orthorhombic Ga3Hf2 (#43), geometry optimized at the r²SCAN level, axis convention c < a < b by r²SCAN with spin–orbit coupling + Boltzmann transport with a constant mean free path (remark: the same calculation in r2SCAN missed its lab check) => ordinary RH at 295 K (H ∥ a, low-field limit, negative if electron-like) 3.25 ×10⁻¹⁰ m³/C, low-field ordinary Hall constant at 295 K for a field applied along the b direction (positive if hole-like) 0.901 ×10⁻¹⁰ m³/C, initial slope dρ_H/dB of the ordinary Hall resistivity at 295 K for B ∥ c (negative if electron-like) 8.09 ×10⁻¹⁰ m³/C, ordinary RH at 295 K (low-field limit, directional average, negative if electron-like) 4.08 ×10⁻¹⁰ m³/C
gas-phase dissociation triaz → (CH3)2CHNNN + iPr, parent molecule: the neutral radical of the 1,3-diisopropyltriazenido ligand by r²SCAN-D4//ωB97X-D3(BJ) (remark: not checked against measurements) => dissociation energy at 0 K 0.53 eV
cubic PdBaSi (#198), r²SCAN geometry by r²SCAN + Boltzmann transport with a constant mean free path (remark: this method missed its lab check) => ordinary RH at 295 K (low-field limit, negative if electron-like) 15.0 ×10⁻¹⁰ m³/C
wurtzite Al0.75Sc0.25N with 8.33% B on the cation sublattice, (0001) film, -1% biaxial strain, Al32Sc12B4N48 SQS cell, homogeneous polarization switching via the h-BN-like structure by DFT-LDA => ½ΔP on switching, c-axis component 125.0 μC cm⁻²
alpha-Al2O3 (R-3c), Sn on Al's site, charge -1, no free-carrier scattering, averaged over directions by PBEsol (partly with r²SCAN force constants) + T-matrix and Boltzmann transport (remark: the same calculation in r2SCAN missed its lab check on dopants that give free carriers; the defect's scattering is probably a little low; may not be converged in the phonon mesh) => 300 K lattice thermal conductivity at a defect density of 1E17 cm-3 36.4 W/m·K, lattice thermal conductivity κL (300 K, 1e18 defects/cm³) 36.1 W/m·K, κph (T = 300 K, n_def = 1 × 10¹⁹ cm⁻³) 33.9 W/m·K, κph (T = 300 K, N_def = 1 × 10²⁰ cm⁻³) 24.8 W/m·K, 300 K lattice thermal conductivity at a defect density of 1E21 cm-3 11.2 W/m·K
hexagonal AlTi2N (#194), vacancy-mediated Al self-diffusion, self-diffusion by RPBE on r²SCAN geometries (remark: the same calculation in r2SCAN missed its lab check; diffusion in real samples may be far faster) => activation energy of diffusion with equilibrium vacancies, referenced to bulk Al 3.65 eV
amorphous SiO2 film surface with an areal OH density of 4.1/nm², reaction MoOF4 → MoOF3* + F* at a full inhibitor layer of bis(dimethylamino)dimethylsilane (bound by SiMe2(NMe2)2 + H* → SiC4H12N* + C2H7N; 2.1 per nm²), 1.45 nm² surface unit cell by optB88-vdW//r²SCAN+rVV10 (remark: not checked against measurements; from a constrained structure, not a true saddle; one patch of a glass that a learned potential made; the slab has a lower form) => transition-state energy relative to the separated reactants 0.59 eV, activation barrier relative to the adsorbed state 1.65 eV, ETS(inhibited) − ETS(uninhibited), each at its best site 0.83 eV
gallium-doped 4H-SiC (P6_3mc) containing 1.0×10²¹ cm⁻³ of substitutional Ga_Si (2.08% of that sublattice), periodic neutral impurity centers of 3m symmetry, hexagonal site with a first shell of 4 C, pristine r2SCAN lattice vectors, non-SOC calculation by HSE06 on r²SCAN geometries (remark: this method missed its lab check; another form is close in energy, and other methods may prefer it) => hole optical mass 1.08 m_0, bare plasma frequency ωp 1.13 eV